DFT results

r2SCAN predicts that TlCa2Nb3O10 (P21/c) has an electron effective mass m* of 0.67 m0. r2SCAN+rVV10 gives T2-MgAl2C2 (P-3m1) an electron effective mass m* of 0.38 m0. r2SCAN+D4 predicts that NbS2Br2 (C2/m) has an electron effective mass m* of 1.28 m0. r2SCAN predicts that calcite-type gallium borate has an electron effective mass m* of 0.59 m0. r2SCAN gives Cu2ZrSeS2 (Pmma, orthorhombic) an electron effective mass m* of 0.47 m0. r2SCAN gives Ba2Mn2SbPF2 (P4mm, tetragonal) an electron effective mass m* of 1.46 m0. r2SCAN+rVV10 gives orthorhombic dicalcium stannide an electron effective mass m* of 0.30 m0. r2SCAN+rVV10 gives LiTaN2 (R-3m, rhombohedral) an electron effective mass m* of 0.55 m0. r2SCAN gives bismuth zinc titanate (I4mm, tetragonal) an electron effective mass m* of 0.36 m0. r2SCAN gives ordered Mg0.5Zn0.5Te (F-43m, cubic) an electron effective mass m* of 0.15 m0. r2SCAN gives BiAsO4 (I41/a) an electron effective mass m* of 0.59 m0. r2SCAN gives Ge2TeO6 (P-31m, trigonal) an electron effective mass m* of 0.80 m0. r2SCAN+rVV10 gives FeAuSe2 (I-42d, tetragonal) an electron effective mass m* of 1.27 m0. r2SCAN gives monoclinic barium bismuthate (C2/m, monoclinic) an electron effective mass m* of 0.27 m0. r2SCAN predicts that silver tetrachloroaurate (C2/c, monoclinic) has an electron effective mass m* of 1.26 m0. r2SCAN predicts that LiSbS2 (Cc, monoclinic) has an electron effective mass m* of 0.32 m0. r2SCAN gives Pb2YSbO6 (Fm-3m) an electron effective mass m* of 0.33 m0. r2SCAN gives PbGe2O5 (C2/c, monoclinic) an electron effective mass m* of 0.98 m0. r2SCAN+D4 predicts that alpha-mercurous molybdate has an electron effective mass m* of 0.63 m0. r2SCAN+rVV10 predicts that β-vanadium pentoxide has an electron effective mass m* of 1.18 m0. r2SCAN predicts that tin selenide (Pnma, orthorhombic) has an electron effective mass m* of 0.17 m0. r2SCAN predicts that SrZn2P2 (P-3m1, trigonal) has an electron effective mass m* of 0.34 m0. r2SCAN+rVV10 gives BiAlS3 (Ama2, orthorhombic) an electron effective mass m* of 0.52 m0. r2SCAN+rVV10 predicts that Sr3Sc2O5Te (P4/mmm, tetragonal) has an electron effective mass m* of 0.51 m0. r2SCAN+rVV10 gives GaGeSe (R-3m) an electron effective mass m* of 0.11 m0. r2SCAN+D4 gives Bi(OH)S (P21, monoclinic) an electron effective mass m* of 0.32 m0. r2SCAN predicts that SrMg2As2 (P-3m1, trigonal) has an electron effective mass m* of 0.39 m0. r2SCAN+U predicts that Cr2O3 (R-3c) has an electron effective mass m* of 2.86 m0. r2SCAN+rVV10 gives silver zinc tin sulfide (I-4, tetragonal) an electron effective mass m* of 0.17 m0. r2SCAN gives YSbSiO6 (P312) an electron effective mass m* of 0.52 m0. r2SCAN gives KYTe2 (R-3m, rhombohedral) an electron effective mass m* of 0.53 m0. r2SCAN+rVV10 predicts that NaInTe2 (I4/mcm, tetragonal) has an electron effective mass m* of 0.26 m0.